Calculated properties

Task: estimate the result of a mean-field microkinetic model on rev-vdW-DF2 (worse than guessing on published processes) for thermal Rh ALD on Rh(111) with ethylcyclopentadienylrhodium dicarbonyl pulsed first and CH3CH(CH3)OH second (doses: 10 Pa for 2 s then 100 Pa for 10 s, with 5 s purges) (remark: this model missed its lab check; the model has no sink for the precursor's carbon, so any that stays limits growth; no growth of Rh, with solid C favoured; that may be false, as this functional puts deposition too far uphill; not yet steady).
Answer: net areal density of Rh atoms added per cycle at 400 °C 0.047 atoms/nm²